{"formula": "rhombohedral AlB3N3P", "sg": "R3m", "xc": "GFN1-xTB (tight binding)", "remark": "without LO-TO splitting", "top zone-centre optical mode [1/cm]": 1068}
{"formula": "triclinic CH2N4", "sg": "P1", "xc": "r2SCAN+D3(BJ)", "remark": "without LO-TO splitting", "top zone-centre optical mode [1/cm]": 3292}